HfZrO₄ in Pc, (V_{O}–Si_{Hf}) defect complex, polar orthorhombic phase, Hf and Zr in alternate (001) planes, charge +1, spin 1/2, on the O site with 2 Hf and 2 Zr at a mean 2.19 Å, about C1 symmetry, nucleus: Si with 5 O at 1.72 to 1.87 Å, part of the defect, 3.79 Å from the atom with the most spin by r²SCAN on HSE06 geometries (remark: this charge is never the stable one; the isotropic part lacks core polarization) → Fermi-contact hyperfine coupling a for silicon-29 -6.35 MHz, A_dip(²⁹Si) (A∥ = A_iso + 2A_dip) -0.39 MHz